Formula; Case; Method; Remark; Result
the reaction Mo(CH2CHCHCH2)3* → Mo(CH2CHCHCH2)2* + CH2CHCHCH2* on Mo(110) precovered with 11.4 O per nm²; 1.75 nm² cell; r2SCAN+rVV10//rev-vdW-DF2; "the same calculation in rev-vdW-DF2 missed its lab check on clean surfaces' barriers; the layer has a lower arrangement that the search missed; the barrier may be far too high, as the path may not begin at the reactant's lowest pose; the layer rearranges into a higher form than its reference, and a lower one may exist; any barrier to entering the layer is left out; only an estimate, as no saddle converged"; energy of the transition state relative to the gas-phase reactant -0.49 eV
the reaction CH3CH2OH* → CH3CHOH* + H* on Rh(111) precovered with 3.0 CH2CHCH2 per nm²; 1.01 nm² cell; optB88-vdW//rev-vdW-DF2; "the same calculation in rev-vdW-DF2 missed its lab check on clean surfaces' barriers; any barrier to entering the layer is left out"; energy of the transition state relative to the gas-phase reactant 0.13 eV
decomposition of surface-bound H₂ to 2 surface-bound hydrogen atoms on Ru(101̄5) already carrying 14.8 H per nm²; 1.35 nm² cell; r2SCAN+rVV10//rev-vdW-DF2; "the same calculation in rev-vdW-DF2 missed its lab check on clean surfaces' barriers; the layer has a lower arrangement that the search missed"; "energy of the transition state relative to the gas-phase reactant -0.45 eV; energy of the transition state less that on the clean surface, both relative to the gas 0.25 eV"
the reaction Si3H8* → SiH3SiH2* + SiH3* on Si-terminated tetragonal MoSi2(112) precovered with 5.6 I per nm²; 1.24 nm² cell; RPBE//rev-vdW-DF2; "the barrier may be far too high, as the path may not begin at the reactant's lowest pose; the surface itself rearranges; the layer rearranges into a higher form than its reference, and a lower one may exist; the search may have missed a lower arrangement of the layer; only an estimate, as no saddle converged"; "energy of the transition state relative to the gas-phase reactant 4.31 eV; energy of the transition state less that on the clean surface, both relative to the gas 3.27 eV"
SiH₃OC(CH₃)(CHC(CH₃)(O))(ads) → acac(ads) + SiH₃(ads) on NiSi(010) with Ni/Si termination (axes b < a < c); acac: acetylacetonate; optB88-vdW//rev-vdW-DF2; the same calculation in rev-vdW-DF2 missed its lab check; energy of the transition state relative to the gas-phase reactant -2.31 eV
splitting of surface-bound N₂H₄ into surface-bound NH₂NH and H on the iridium (111) surface already carrying 1.9 cyclopentadienyl ligands per square nanometer; 1.61 nm² cell; rev-vdW-DF2; "this method missed its lab check on clean surfaces' barriers; the layer has a lower arrangement that the search missed; any barrier to entering the layer is left out"; energy of the transition state relative to the gas-phase reactant -0.60 eV
reaction RhF6* → RhF5* + F* on Si-terminated MnP-type RhSi(011) (axes b < a < c) precovered with 3.8 N(CH3)2 per nm²; 1.58 nm² cell; r2SCAN+rVV10//rev-vdW-DF2; "the same calculation in rev-vdW-DF2 missed its lab check on clean surfaces' barriers; the layer rearranges into a higher form than its reference, and a lower one may exist; any barrier to entering the layer is left out"; energy of the transition state relative to the gas-phase reactant -7.18 eV
elementary step IrCl(CO)₃* → IrCl(CO)₂* + CO* on IrAl(110) (Al/Ir termination) precovered with 3.9 C₂H₅ per nm²; 1.02 nm² cell; r2SCAN+rVV10//rev-vdW-DF2; "the same calculation in rev-vdW-DF2 missed its lab check on clean surfaces' barriers; any barrier to entering the layer is left out"; energy of the transition state relative to the gas-phase reactant -3.06 eV
the reaction SiH3N(CH3)2* → N(CH3)2* + SiH3* on Si-terminated NbSi2(10-12) precovered with 9.1 Cl per nm²; 1.53 nm² cell; RPBE//rev-vdW-DF2; "the layer has a lower arrangement that the search missed; the surface itself rearranges; the layer rearranges into a higher form than its reference, and a lower one may exist; the search may have missed a lower arrangement of the layer; may include a further rebuilding of the surface"; energy of the transition state relative to the gas-phase reactant 2.41 eV
reaction Cu(P(CH3)3)(Cp)* → Cu(cyclo[CCHCHCHCH])(P(CH3)3)* + H* on Al/Cu-terminated θ-CuAl2(101); -; optB88-vdW//rev-vdW-DF2; the same calculation in rev-vdW-DF2 missed its lab check; energy of the transition state relative to the gas-phase reactant -0.62 eV
reaction Ru(Me-amd)2(CO)2* → Ru(CH3NC(CH3)NCH2)(Me-amd)(CO)2* + H* on Al-terminated RuAl(100) precovered with 4.3 C2H5 per nm²; 1.61 nm² cell, Me-amd: N,N'-dimethylacetamidinate; RPBE//rev-vdW-DF2; -; energy of the transition state relative to the gas-phase reactant 4.48 eV
SiFI₃* → SiI₃* + F* on Co/Si-terminated CoSi₂(110); -; RPBE//rev-vdW-DF2; "the path may rise further; only an estimate, as no saddle converged; further bonds break past the saddle; the top lies below the separated reactants or products"; energy of the transition state relative to the gas-phase reactant 0.19 eV
reaction Ni(tmeda)Cl2* → Ni(tmeda)Cl* + Cl* on Al/Ni-terminated NiAl(110) precovered with 3.0 CH3CH(CH2)CH3 per nm²; 1.64 nm² cell, tmeda: tetramethylethylenediamine; RPBE//rev-vdW-DF2; "the barrier may be far too high, as the path may not begin at the reactant's lowest pose; any barrier to entering the layer is left out; may be bound too weakly, as this method favours another spin"; energy of the transition state relative to the gas-phase reactant 2.50 eV
formation of Al(CH₃)₂* and Cl* from Al(CH₃)₂Cl* on the Al/Rh-terminated RhAl(110) slab at an initial coverage of 15.8 Rh* per nm²; 1.01 nm² cell; RPBE//rev-vdW-DF2; -; "energy of the transition state relative to the gas-phase reactant -0.91 eV; energy of the transition state less that on the clean surface, both relative to the gas -0.49 eV"